DFT results

With PBEsol+DMFT, we obtain for a neutral vacancy on the Se sublattice in Mn1 Ni1 Se2 (space group P-3m1) (36-atom supercell) a largest paramagnetic-state d-shell local moment at long times of 4.217 μ_B and a max. instantaneous d moment of 4.292 μ_B.